DFT results

transition-state theory on rev-vdW-DF2//r2SCAN+rVV10 gives the reaction [C5H7O2]* + Mo(C6H6)2 → [C5H7O2]Mo(C6H6)* + C6H6 at a full inhibitor layer of acetylacetone (enol) (bound by Hacac → C5H7O2* + ½ H2; 3.4 per nm²), less one molecule per cell, on bare TiN(100) (1.78 nm² cell, gas at 10 Pa) (remark: not checked against measurements; a structure isn't fully relaxed; the top may be a constrained point on the way into the layer; with estimated vibrations) a decadic logarithm of the reaction probability per incident molecule at 250 °C of -13.3.